DFT results

| Formula | Symmetry | Theory | Remark | Result | experimental value |
|---|---|---|---|---|---|
| La1 Mo2 O6 | #4 | r²SCAN+U | - | shear modulus 46 GPa; Young's modulus 124 GPa | - |
| silver(I) selenide (Ag2Se) | #62 | HSE06 | - | calculated least direct gap 0.33 eV; calculated band gap with spin-orbit coupling 0.18 eV | Ag2Se (P212121): band gap 0.07 eV (approximate); Ag2Se (orthorhombic, P212121): band gap 0.15 eV |
| Ca1 Cu1 F4 | #140 | Boltzmann equation in the hybrid HSE06 | without scattering by spins | ratio of the lattice thermal conductivity in HSE06 at 300 K in the best direction to that in the worst 1.13; lattice thermal conductivity in HSE06 at 300 K in the worst direction 3.99 W/(m K); mean lattice thermal conductivity at 300 K by the Boltzmann equation in HSE06 4.16 W/(m K) | - |
| polar orthorhombic hafnia | #29 | G0W0@r²SCAN, with spin-orbit coupling where it matters, averaged at 300 K, over all directions | - | mean hole mass by G0W0 2.15 mₑ | - |
| O6 V1 Y3 | #73 | r²SCAN | - | calculated Kane energy of the transition across the least direct gap 0.00 eV | - |
| ordered Mg0.25Hg0.25Zn0.5S | #121 | r²SCAN+rVV10 | - | magnetic moment 0.0 μB per atom | - |
| Br2 Hf1 S2 | #12 | r²SCAN+D4 | - | magnetic moment 0.0 μB per atom | - |
| Mg5 Sc4 | #139 | r²SCAN | - | density 2.36 g/cm³; energy above competing phases 12 meV/atom; cohesive energy 2.77 eV/atom; states at Fermi level 0.62 per eV per atom | - |
| (100) Cd2 O4 Zr1 surface | #12 | r²SCAN | - | ionization energy 6.0 eV | - |
| (110) Fe4 O11 Sr4 surface | #65 | r²SCAN | may be polar | surface energy 1.2 J/m² | - |
| Cu1 Sb2 Y1 | #129 | r²SCAN | - | mean ε2 of the transitions between bands from 800 to 2500 nm 17.1; mean absorption of a small sphere in water from 700 to 1350 nm 6.0 μm² per μm³; mean absorption of a small sphere in water from 400 to 700 nm 13.0 μm² per μm³ | - |
| Ba4 O10 Zr3 | #139 | HSE06 | - | calculated band gap 4.7 eV | - |